ωB97X-D3(BJ) predicts that gaseous TeCl(OSiMe3)⁺ (doublet, cation of: chloro(trimethylsiloxo)tellurium) has a d(Te–Cl) of 2.253 angstrom, a d(Te–O) of 1.828 angstrom and a Cl-Te-O bond angle of 103 degrees. ωB97X-D3(BJ) gives gaseous TeCl(OtBu)⁻ (doublet, anion of: (tert-butoxo)chlorotellurium) a d(Te–Cl) of 2.684 angstrom, a d(Te–O) of 2.072 angstrom and a Cl-Te-O bond angle of 178 degrees.